Compound; Space group; Case; Method; Remark; Result
PtAl2 (platinum dialuminide); Fm-3m, #225; CaF2-type, under uniaxial tensile stress along [210]; r²SCAN; past the first instability in r2SCAN; "length of the most stretched Al–Al bond at 10% tensile strain 3.246 Å; length of the most stretched Al–Al bond at 12.5% tensile strain 3.331 Å; length of the most stretched Al–Al bond at 15% tensile strain 3.408 Å; length of the most stretched Al–Al bond at 17.5% tensile strain 3.483 Å; length of the most stretched Al–Al bond at 20% tensile strain 3.559 Å; length of the most stretched Al–Al bond at 22.5% tensile strain 3.631 Å"
cleavage of the Si(OH)-Si backbond by NH2O⁻ in water at a corner of the H-capped Si10 cage model of Si(111); -; explicit solvation by 3 further H2O, 1 mol dm⁻³ etchant, by an associative mechanism; ωB97M-V/C-PCM//B3LYP-D4; "this method missed its lab check; the change with temperature is unreliable"; log₁₀(k_TST/s⁻¹) per bond (80 °C, [etchant] = 1 M) 6.5
Zn at the Σ7 (321) symmetric tilt boundary with a [-111] tilt axis in bcc molybdenum; -; boundary loaded with 1.08 solute atoms per nm²; r²SCAN; this method missed its lab check; minimum segregation energy over all sites, relative to the most stable bulk Mo site (negative if bound) -0.70 eV
a-InGaZnO4 with 6.9 surface OH sites per nm²; -; "band of the antisymmetric Si-O stretch of O bonded to Ga and Si (one mode per cell) at the reacting site after the step O-H* + O-Si(SiCl3)Cl2* → (O)2Si(SiCl3)Cl* + HCl (earlier: Si2Cl6 binds at O-H and loses Cl as HCl; SiCl3 = trichlorosilyl), simulation cell of 1.2 nm²"; rev-vdW-DF2; "one small patch, and a learned potential made the glass; the product may have lower forms"; bond length averaged over the stretching bonds 1.622 Å